Computed values

Sr2TaO4 in I4/mmm; HSE06; computed band gap: 0.00 eV
TiNb6Rh in #65; r²SCAN; small-sphere absorption in water over the 400–700 nm range: 12 μm²/μm³; small-sphere absorption in water over the 700–1350 nm range: 2.9 μm²/μm³